Calculated properties

Task: estimate the PBEsol result for the Li_Cd defect in Cs4CdAsP (R3m) (1 in 4) (remark: doubtful).
Answer: net spin magnetisation per cell 0.438 μ_B and maximum atom-resolved spin moment 0.058 μ_B